## interstitial O near the interface of SiO2 on 4H-SiC(1-100), 0.1 Å into the amorphous SiO2 from interface 2, bonded to 3 Si at charge +2, bonded to 2 Si at charge -2
HSE06 hybrid DFT results
remark: one site in one model; includes a wider rearrangement of the stack; the defect moves or rebonds away from this site; its depth differs with its charge; this method missed its lab check; includes rebonding
vertical +2 → +1 trap level referenced to the VBM of 4H-SiC: 2.18 eV
E_relax after vertical transition (+2 → +1): 1.36 eV
vertical +1 → +2 trap level referenced to the VBM of 4H-SiC: 0.07 eV
E_relax after vertical transition (+1 → +2): 0.75 eV
ΔQ between the relaxed geometries of charge states +2 and +1: 12.2 amu^½ Å

## interstitial C atom close to the interface between Al2O3 and 4H-SiC(0001), Si-face (0001) 4H-SiC/a-Al2O3 interface 1, 1.1 Å into the Al2O3, 1 Al + 2 O bonds when charged +2, 3 Al + 1 O bonds when charged -2
HSE06 hybrid DFT results
remark: one site in one model; includes a wider rearrangement of the stack; this method missed its lab check; includes rebonding
vertical +1 → 0 trap level referenced to the VBM of 4H-SiC: 3.03 eV
E_relax after vertical transition (+1 → 0): 1.46 eV
vertical 0 → +1 trap level referenced to the VBM of 4H-SiC: -0.19 eV
E_relax after vertical transition (0 → +1): 1.77 eV
ΔQ between the relaxed geometries of charge states +1 and 0: 7.4 amu^½ Å